Computed values

According to DFT (r2SCAN), Ca2Ag2Al in C2/m has a plasma frequency of 3.61 eV, a rms Fermi velocity of 4.34 ×10⁵ m/s, a resistivity times mean free path of 17.9 ×10⁻¹⁶ Ω m², a lowest plasma frequency of 2.88 eV, a highest plasma frequency of 4.00 eV and a resistivity times mean free path along best axis of 15.4 ×10⁻¹⁶ Ω m². At the DFT (r2SCAN) level, Co7Fe in P4/mmm, tetragonal (remark: metallic, and in good metals electrons carry most of the heat) shows a bulk over shear modulus of 2.52, a longitudinal sound speed of 5.94 km/s, a transverse sound speed of 3.03 km/s, a mean sound speed of 3.40 km/s, a Debye temperature of 455 K and a minimum lattice thermal conductivity of 1.4 W/(m K). According to DFT (r2SCAN), TaFe2 in Fd-3m has a bulk modulus of 200 GPa. At the hybrid DFT (HSE06) level, MnS4ZnZr in Imma, orthorhombic shows a calculated least direct gap of 0.40 eV.